- Sr-Ag-Zn compound Sr₂Ag₅Zn₅ in Pmmm: r2SCAN nearest-neighbour bond length d(Ag–Zn) 2.72 angstrom, Zn–Zn nearest-neighbor distance 2.73 angstrom, nearest-neighbour bond length d(Sr–Ag) 3.13 angstrom
- sodium actinium aluminum hydride (Na₂AcAlH₈) in P2/m: r2SCAN m*h,b 0.52 m0, hole effective mass along the a axis 0.58 m0, hole effective mass mh* normal to the (001) plane 24 m0
- FrY(CO3)2 in C2/c: r2SCAN shifted to the HSE06 gap index of refraction at 589 nm for light polarized 21° from the c-axis 1.66, nb(589 nm) 1.71, RI at 589 nm (vibration direction 42° from a) 1.75
- Ca3MgAl in Pm-3m: r2SCAN number of electrons in occupied 3p states per Al atom 3.6, occupied Al 3p band centre relative to EF -1.09 eV
- Hf-Ti-Ni compound Hf₂TiNi₂ in Immm: r2SCAN enthalpy of formation -0.3 eV atom⁻¹
- tantalum molybdenum sulfide (TaMoS₄) in Cmm2: r2SCAN+rVV10 pressure derivative of the band gap -42.9 meV/GPa, calculated hydrostatic deformation potential of the gap (dE_g/dlnV) 1.62 eV, calculated change in the smallest direct energy gap per unit volumetric strain 1.00 eV, relative change in magnetic moment per unit volumetric strain, (dM/M)/(dV/V) 2.55, hydrostatic bulk modulus 37.7 GPa
- YbCo3P2 in Pmmn: r2SCAN cell volume per atom 13 Å³/atom
- Sr2Pt4Zn3Sn in P-4m2: r2SCAN calculated band-gap energy 0.0 eV
- BaPd2Ge3 in Cmcm: r2SCAN Ge–Ge nearest-neighbor distance 2.47 angstrom, nearest-neighbour bond length d(Pd–Ge) 2.47 angstrom, nearest-neighbour bond length d(Ba–Ge) 3.40 angstrom
- bismuth copper fluoride (BiCuF₆) in Fm-3m: r2SCAN pressure derivative of the band gap -25.3 meV/GPa, calculated hydrostatic deformation potential of the gap (dE_g/dlnV) 2.22 eV, calculated change in the smallest direct energy gap per unit volumetric strain 2.22 eV, relative change in magnetic moment per unit volumetric strain, (dM/M)/(dV/V) 0.49, hydrostatic bulk modulus 87.7 GPa
- strontium platinum antimonide (Sr₂Pt₂Sb) in Immm: r2SCAN+rVV10 ρλ figure of merit along the worst transport axis 265 ×10⁻¹⁶ Ω m²
- Rb-Cd-In compound RbCdIn₆ in P4/mmm: r2SCAN mean atoms-in-molecules (AIM) charge on Rb 0.73 e, mean atoms-in-molecules (AIM) charge on Cd -0.22 e, mean atoms-in-molecules (AIM) charge on In -0.09 e